First-principles data

* calcium lanthanum platinum oxide (CaLa2PtO) (space group P4/mmm): SevenNet-l3i5 (machine-learned potential) bulk elastic modulus 63 GPa
* Ti5V3 (space group P4/mmm): DFT (PBEsol) bulk elastic modulus 134 GPa